Computed values

When a neutral N vacancy (site 4 of 5) in VNb<sub>3</sub>TaN<sub>5</sub> (space group P3m1, no. 156) (periodic cell with 40 atoms) is calculated with GGA-PBEsol, the electronic DOS in a window of about ±0.4 eV centered on the Fermi energy is 0.236 states/eV per atom.

We ran GGA-PBEsol on Sc incorporated on the Y sublattice in CuY<sub>2</sub>Mg<sub>3</sub> (space group R-3m, no. 166) (1 out of 8) and found that its electronic DOS in a window of about ±0.4 eV centered on the Fermi energy is 0.983 states/eV per atom.

We ran r²SCAN on Al incorporated on the Ga sublattice in GaIr<sub>3</sub>Y<sub>2</sub>Si<sub>4</sub> (space group P-4m2, no. 115) (1 out of 4) and found that its electronic DOS in a window of about ±0.4 eV centered on the Fermi energy is 0.435 states/eV per atom.

When a neutral W vacancy (14-fold site) in MoW (space group R3, no. 146) (periodic cell with 32 atoms) is calculated with r²SCAN, the electronic DOS in a window of about ±0.4 eV centered on the Fermi energy is 0.565 states/eV per atom.

We ran HSE03 on Zn substituting for Mg in Sr2MgIr4Ge3 (space group P-4m2) (1 in 4) and found that its electronic DOS in a window of about ±0.4 eV centered on the Fermi energy is 0.313 states/eV per atom.

When MoW<sub>6</sub>Nb (space group P4/mmm, no. 123) is calculated with HSE06, the electronic DOS in a window of about ±0.4 eV centered on the Fermi energy is 0.316 states/eV per atom.

We ran PBEsol+SOC on alpha-MoB2 (space group P6/mmm) and found that its electronic DOS in a window of about ±0.4 eV centered on the Fermi energy is 0.497 states/eV per atom.

When a neutral Ta vacancy in alpha-CTa<sub>2</sub> (periodic cell with 27 atoms) is calculated with r²SCAN, the electronic DOS in a window of about ±0.4 eV centered on the Fermi energy is 0.369 states/eV per atom.

We ran HSE06 on a neutral Ge vacancy (site 1 of 4) in Sn<sub>3</sub>Ge<sub>4</sub>Si<sub>5</sub> (space group P1, no. 1) (periodic cell with 24 atoms) and found that its electronic DOS in a window of about ±0.4 eV centered on the Fermi energy is 0.138 states/eV per atom.

When a neutral Ge vacancy in Mg<sub>4</sub>BaGe<sub>2</sub>Si (space group P4/mmm, no. 123) (periodic cell with 32 atoms) is calculated with GGA-PBEsol, the electronic DOS in a window of about ±0.4 eV centered on the Fermi energy is 0.210 states/eV per atom.

When Sb substituting for Si (site 1 of 4) in HfW2TiSi4 (space group Pm) (1 in 16) is calculated with r2SCAN+SOC, the electronic DOS in a window of about ±0.4 eV centered on the Fermi energy is 0.364 states/eV per atom.

When Si substituting for Mn in Cu2Sb-type MnAlGe (space group P4/nmm) (12.5% Si) is calculated with GGA-PBEsol, the electronic DOS in a window of about ±0.4 eV centered on the Fermi energy is 0.535 states/eV per atom, the electron spin polarization in an energy window around E<sub>F</sub> is -28.43 %, the total spin moment m<sub>s</sub> of the cell is 10.53 Bohr magnetons and the largest atomic spin magnetic moment is 1.982 Bohr magnetons.

When Pd incorporated on the Ir sublattice in IrLa<sub>2</sub>Ge<sub>3</sub> (space group P6/mmm, no. 191) (1 out of 4) is calculated with r2SCAN-L, the electronic DOS in a window of about ±0.4 eV centered on the Fermi energy is 0.430 states/eV per atom.

When Co incorporated on the Fe sublattice in FeZr<sub>5</sub>Sb<sub>3</sub> (space group P6<sub>3</sub>/mcm, no. 193) (1 out of 4) is calculated with HSE06, the electronic DOS in a window of about ±0.4 eV centered on the Fermi energy is 0.491 states/eV per atom, the electron spin polarization in an energy window around E<sub>F</sub> is 5.83 % and the largest atomic spin magnetic moment is 2.852 Bohr magnetons.

When NiIr<sub>4</sub> (space group C2/m, no. 12) is calculated with GGA-PBEsol, the electronic DOS in a window of about ±0.4 eV centered on the Fermi energy is 1.159 states/eV per atom.

When Zn substituting for Al in Zr2AgAl (space group P4/mmm) (1 in 8) is calculated with HISS, the electronic DOS in a window of about ±0.4 eV centered on the Fermi energy is 0.629 states/eV per atom.